hybrid DFT (HSE06) run on dangling bond on a Si atom bonded to three N, with Br added, near the interface of SiO2 on Si3N4, 6.8 Å into the amorphous Si3N4 from interface 1 (remark: one site in one model; a metastable level; the glass itself may hold the carrier; a lower structure may be missing; this method missed its lab check) finished: transition level above valence band of amorphous Si3N4 (+1/0) = 0.41 eV